r²SCAN gives an O atom (bonded to 2 Ga and 1 Zn; 2.83 Å from the defect) at an O vacancy holding one H (charge -1; as H on metal; the missing O was bonded to 1 Ga and 2 Zn; nearest metals Zn at 1.5 Å, Zn at 2.1 Å, Ga at 2.7 Å, Ga at 2.9 Å and Ga at 3.4 Å) in amorphous Ga-Zn oxide (Ga:Zn = 1:1) (remark: such values missed their lab check; a learned potential made the glass; metals trap two of the electrons) a C_Q(¹⁷O) of 4.34 MHz and a η (EFG) of 0.55. HSE06 on r2SCAN geometries gives an O atom (of a hydroxyl; neighbours In at 2.09 Å (which has 5 O), In at 2.14 Å (6 O), In at 2.55 Å (6 O); H at 0.992 Å; 0.99 Å from the defect) at interstitial H (charge +1; as a hydroxyl; nearest metals In at 2.5 Å, In at 2.5 Å, In at 2.8 Å, In at 3.0 Å and In at 3.1 Å) in amorphous In-Ga oxide (In:Ga = 2:1) (remark: such values missed their lab check; a learned potential made the glass; the sign means little, as η is near 1) a C_Q(¹⁷O) of 4.81 MHz and a η (EFG) of 0.92.